| crystal | symmetry | case | functional | remark | result |
|---|---|---|---|---|---|
| CdO (cadmium(II) oxide) | I4/m, No. 87 | neutral Cd-site vacancy, 24 atoms/cell | GGA-PBEsol | - | M_tot per cell 2 μ_B; maximum local spin moment 0.456 μ_B |
| PdSiS2Se | C2/m, No. 12 | P-for-Se substitution, 1 in every 6 substituted | vdW-DF-C09 | - | M_tot per cell 1 μ_B; maximum local spin moment 0.442 μ_B |
| MoIn2SbO8 | Cmmm, No. 65 | neutral O-site vacancy (next to 1 Mo), 24 atoms/cell | r2SCAN+D3(BJ) | not the ground state | M_tot per cell 2 μ_B; maximum local spin moment 0.569 μ_B |
| KNaPtTe2 | Cmc2_1, No. 36 | Sb-for-Te substitution (7-fold site), 1 in every 12 substituted | r²SCAN | - | M_tot per cell 1 μ_B; maximum local spin moment 0.248 μ_B |
| zinc-blende CdS | F-43m | Ti substituting for Cd, 1 in 16 | DD-RSH-CAM | doubtful | M_tot per cell 2 μ_B; maximum local spin moment 1.613 μ_B |
| ScTaO4 (scandium tantalate) | P2/m, No. 10 | neutral Ta antisite on the Sc site, 24 atoms/cell | r2SCAN-L | - | M_tot per cell 2 μ_B; maximum local spin moment 0.550 μ_B |
| Ba2FeWO6 double perovskite | Fm-3m, No. 225 | Cu-for-Fe substitution, 1 in every 4 substituted | r²SCAN | - | M_tot per cell 13 μ_B; maximum local spin moment 3.819 μ_B |
| rock-salt barium monoxide | - | Ge-for-O substitution, 1 in every 27 substituted | PBEsol+D3(BJ) | - | M_tot per cell 2 μ_B; maximum local spin moment 0.601 μ_B |
| Na3InSb2 | P2_1/c, No. 14 | Ge-for-Sb substitution (site 3 of 4), 1 in every 16 substituted | r2SCAN+rVV10 | doubtful | M_tot per cell 0.333 μ_B; maximum local spin moment 0.089 μ_B |
| ordered CdIn0.5Al1.5O4 | Cm, No. 8 | Au-for-Cd substitution (site 2 of 2), 1 in every 4 substituted | PBEsol+SOC | - | M_tot per cell 0.939 μ_B; maximum local spin moment 0.314 μ_B; largest orbital moment magnitude on any atom 0.116 μ_B |
| tetragonal scheelite BVO | - | Mn-for-vanadium substitution, 1 in every 4 substituted | LDA | - | M_tot per cell 2 μ_B; maximum local spin moment 1.676 μ_B |
| Rb2Zn3O4 | C2/c | neutral Zn vacancy (site 2 of 2), 36-atom cell | LDA | - | M_tot per cell 1.917 μ_B; maximum local spin moment 0.255 μ_B |